First-principles data

rutile stannic oxide, Ru$_\text{Sn}$ defect, charge 0, spin 1, about D2h symmetry, nucleus: Sn with 6 O at 2.05 to 2.10 Å, 3.7 Å from the atom with the most spin, mean of 4 alike; HSE06 (remark: the isotropic part lacks core polarization); isotropic ¹¹⁹Sn hyperfine coupling a -21.5 MHz; axial ¹¹⁹Sn hyperfine coupling b (A∥ = a + 2b) -2.16 MHz